According to PET-OMat-S+D3(BJ) (machine-learned potential), rutile GeO₂ (+4.5% [001]/[110] shear strain) has a lowest q = 0 optical phonon frequency ν_opt (minus sign if imaginary) of 110.4 1/cm.